Calculated properties

r2SCAN+rVV10 predicts that bilayer TaTe4Cl (remark: this method failed a lab check: work of separation) has a work of separation of 0.317 J/m².
r2SCAN+rVV10 predicts that CaO (100) covered by cubic GeTe (100) has a work of separation of 0.571 J/m², a shortest distance across of 1.86 Å and an interface dipole of 1.60 eV.
HSE06 with spin–orbit coupling gives AlxGa1−xN (x = 0.5625)/GaN, (10−10) orientation, at the in-plane lattice constant of Al0.25Ga0.75N an electron barrier from the first layer into the second of -0.567 eV, a computed first layer's gap of 4.29 eV and a computed second layer's gap of 3.31 eV.
HSE06 with r2SCAN's spin-orbit shift predicts that a vertical WSeS/MoSe2 heterostructure of monolayers has a computed lower sheet's gap of 1.79 eV and a computed upper sheet's gap of 1.90 eV.
r2SCAN+rVV10 with HSE06 band edges predicts that a film of HfN (100) on CaWO4 (001) (remark: this method failed a lab check: a barrier's change between two metals on one substrate) has an electron barrier of 0.515 eV and a hole barrier of 5.07 eV.
r2SCAN+rVV10 predicts that La2SiO5 (10-1) covered by Sr2SnS4 (010) has a work of separation of 0.970 J/m², a shortest distance across of 2.42 Å and an interface dipole of -0.223 eV.
r2SCAN+rVV10 predicts that CdCN2 (01-12) covered by GeSb2Te4 (0001) has a work of separation of 0.395 J/m², a shortest distance across of 3.18 Å and an interface dipole of -0.252 eV.
r2SCAN+rVV10 gives bilayer ZrBr a work of separation of 0.279 J/m², a shear stiffness of 10.6 GPa/nm and a gap between the layers' outermost nuclei of 3.28 Å.
r2SCAN+rVV10 predicts that Ca3Ti2O7 (100) covered by Ni3Si (100) (remark: this method failed a lab check: work of separation) has a work of separation of 1.55 J/m².
r2SCAN+rVV10 with HSE06 band edges gives Cu3NbSe4 (100) on a t-HfO2 (001) substrate a valence offset (film less substrate) of 4.22 eV and a conduction offset (film less substrate) of 0.0641 eV.
r2SCAN+rVV10 predicts that a vertical WS2/antimonene heterostructure of monolayers has a binding energy of 13.6 meV/Å², a spacing of 3.62 Å and an interface dipole of 0.0172 eV.
r2SCAN+rVV10 with HSE06 band edges predicts that Cs2P3 (111) on a BeO (10-10) substrate has a valence offset (film less substrate) of 4.84 eV and a conduction offset (film less substrate) of -3.37 eV.